Computed values

WSTe (R3m), +1% (0001) biaxial strain | r²SCAN+D3(BJ) (remark: without LO-TO splitting) | highest Γ-point phonon frequency 401 cm^-1
Ba4MgAl (P4/mmm), on the lattice of Ba4MgIn | HISS (remark: without LO-TO splitting) | highest Γ-point phonon frequency 160 cm^-1
Ti<sub>3</sub>Cu (Pm-3n) | PET-MAD-S 1.6 (machine-learned potential) (remark: without LO-TO splitting) | highest Γ-point phonon frequency 278 cm^-1
MgMoN<sub>2</sub> (P6<sub>3</sub>/mmc), +4.5% (10-10) biaxial strain, out-of-plane dimension fixed | GGA-PBEsol (remark: without LO-TO splitting) | highest Γ-point phonon frequency 703 cm^-1